Computed values

1. BaSrIn4P4 (P2/m): LDA (VWN) (remark: doubtful: it includes the strain energy of another functional's geometry) energy relative to the composition-weighted average of SrIn2P2 and BaIn2P2 in their R-3m forms 3.950 meV/atom